{"compound": "indium bismuthide (InBi)", "space_group": "Pmmn, No. 59", "system": "(0 1 0)-oriented surface, 8.5 Å film", "method": "vdW-DF-cx", "D(E) averaged from about 0.2 eV below to about 0.2 eV above EF [states/eV per atom]": 0.687}
{"compound": "TiPdNiSn", "space_group": "F-43m, No. 216", "method": "PBEsol+DMFT", "maximum dynamically screened moment of a d shell in the paramagnetic state [Bohr magnetons]": 0.168, "largest instantaneous d-electron local moment [Bohr magnetons]": 1.627}
{"compound": "Pb3Bi2S6", "space_group": "P-1, No. 2", "system": "neutral S vacancy (site 1 of 7), 44-atom cell", "method": "r2SCANh", "calculated widest band gap in the vicinity of the Fermi level [eV]": 0.782, "calculated energy gap between occupied and unoccupied states [eV]": 0.342}
{"compound": "TiAu2", "space_group": "I4/mmm, No. 139", "system": "Pb substituting for Au, 1 in 18", "method": "DFT (r2SCAN)", "substitutional energy [eV]": 2.1}
{"compound": "MgHf2Zr", "space_group": "P4mm, No. 99", "method": "HSE12", "D(E) averaged from about 0.4 eV below to about 0.4 eV above EF [states/eV per atom]": 0.695}
{"compound": "PdAuNiSn2", "space_group": "P3m1", "system": "(11-20) surface, 6.5 Å film", "method": "DFT-PBEsol", "work function [eV]": 4.6}
{"compound": "WRhPt3Ni", "space_group": "Cmcm", "system": "(110) surface, 8.1 Å film", "method": "AM05", "work function [eV]": 4.9}
{"compound": "Nb4Ir5Zn", "space_group": "P4/mmm, No. 123", "system": "(1 1 0)-oriented surface, 8.1 Å film", "method": "DFT (r2SCAN)", "work function [eV]": 4.5}
{"compound": "Fe3Ni4", "space_group": "Immm, No. 71", "system": "(1 1 0)-oriented surface, 10.1 Å film", "method": "EAM (force field)", "surface energy per unit area [J/m²]": 1.7}
{"compound": "TaW3Mo4", "space_group": "Pmmm, No. 47", "system": "vanadium substituting for Mo (next to 8 W), 1 in 16", "method": "SG4", "remark": "doubtful: it includes the strain energy of another functional's geometry", "substitutional energy [eV]": -0.2}
{"compound": "HfIrNi", "space_group": "P21/m, No. 11", "method": "r2SCAN+rVV10", "D(E) averaged from about 0.4 eV below to about 0.4 eV above EF [states/eV per atom]": 0.667}
{"compound": "Hf2NiAsP", "space_group": "P63/mmc", "method": "MACE-MPA-0 (machine-learned potential)", "remark": "without LO-TO splitting", "ω_max(Γ) [cm-1]": 427}